Computed values

bare Mo(110), band of the C-H stretch of CH3 bonded to Al and Mo (the higher in wavenumber of 2 such; one mode per cell) at the reacting site after the step AlMe3 → AlMe2* + Me*, 1.1 nm² cell by rev-vdW-DF2 (remark: the product may have lower forms) => mean length of the stretching bonds 1.105 Å
GaN, Ga-site Mn neighboring a vacant N site, charge 0, spin 5/2, about Cs symmetry, nucleus: Ga with 4 N at 1.91 to 1.96 Å, 3.19 Å from the atom with the most spin, mean of 2 alike by DFT-HSE06 (remark: the isotropic part lacks core polarization) => principal ⁶⁹Ga hyperfine value (smallest in size) 7.38 MHz, principal ⁶⁹Ga hyperfine value (middle in size) 8.15 MHz, principal ⁶⁹Ga hyperfine value (largest in size) 9.76 MHz
reaction Cu(iPr-amd)* + H* → Cu* + HiPr-amd* on Al/Cu-terminated θ-CuAl2(101), HiPr-amd: N,N'-diisopropylacetamidine, iPr-amd: N,N'-diisopropylacetamidinate by RPBE//rev-vdW-DF2 (remark: this method puts whole depositions too far uphill) => reaction energy (each species adsorbed separately) -0.12 eV
Ta4N5 in I4/m, Os migration by the interstitial mechanism by optB86b-vdW on r2SCAN geometries (remark: not checked against measurements) => migration barrier (along [001]) 4.13 eV, upper bound on the migration barrier (in all three dimensions) 4.45 eV, solution energy at the highest saddle (against bulk Os) 8.67 eV